Calculated properties

KSnAs (P6₃mc, #186) by r²SCAN+rVV10 → inverse effective dielectric constant (1/ε_∞ − 1/ε_0) for carrier cooling 0.0258